Simulation summary

At the PBE level, gallium metaphosphate [No. 9] shows a volume per atom of 13 A^3/atom.
As measured, undoped RuAs2 (Pnnm) has an optical gap of 0.8 eV (300 K, direct, approximate). According to PBEsol, Si substituting for As in marcasite-type RuAs2 [Pnnm] (1 in 16) (remark: doubtful) has a calculated largest energy gap near the Fermi level of 0.263 eV and a calculated occupied-unoccupied gap of 0.000 eV.
At the r2SCAN level, a neutral arsenic monovacancy (VAs) (next to 2 Al and 2 In) in Al2InAs2Sb [No. 44] (30-atom host supercell) (remark: doubtful) shows a net spin magnetization integrated over the cell of 0.247 μB and a largest local spin magnetic moment μ_spin of 0.024 μB.
At the r2SCAN level, Zn2CdMgO4 [No. 38] shows a lattice constant a of 3.323 angstrom, a lattice constant b of 7.853 angstrom, a c-axis lattice parameter of 8.270 angstrom, a density of 5.101 g/cc, a mean distance to the closest neighbouring atom of 1.989 angstrom and a shortest interatomic contact of 1.966 angstrom.
According to LAK, a neutral oxygen monovacancy (VO) in manganous oxide [No. 166] (28-atom host supercell) has a net spin magnetization integrated over the cell of 0.000 μB and a largest local spin magnetic moment μ_spin of 4.455 μB.
According to r²SCAN+rVV10, a freestanding sheet of WTaSe4 [No. 12] (number of layers: 3) has a vacuum work function of 5.5 eV.
According to r2SCAN, substitutional silicon on the bismuth site (SiBi) in TaBiN2S [No. 187] (1 out of 6) has a lattice constant a of 3.560 angstrom, a c-axis lattice parameter of 13.99 angstrom, a mean distance between the dopant and its 3 nearest neighbours of 1.729 angstrom and a volume change per atom of -1.728 %.
At the PBEsol level, GaIn2Sb3 [No. 44] shows a ΔEf of -0.1 eV per atom.
At the optB88-vdW level, the (11-20) facet of Zn4CdSe3Te2 [No. 160] (4.2 Å thick film) shows a calculated smallest direct gap of 2.652 eV.
According to r2SCAN, aluminum monophosphide [No. 205] has a lattice constant a of 6.708 angstrom.
At the r²SCAN+D3(BJ) level, neutral antisite indium on the phosphorus sublattice (InP) (site 5 of 6) in AlGa3In2P6 [No. 156] (36-atom supercell, referenced to the pure elements) (remark: doubtful: it includes the strain energy of another functional's geometry) shows a formation energy E_f of 4.1 eV.
At the PBE level, a neutral Ge-on-Ti antisite (8-fold site) in Ti5Ge3 [P63/mcm] (32-atom cell, Ti-rich) (remark: doubtful: it includes the strain energy of another functional's geometry) shows a formation energy E_f of 3.9 eV.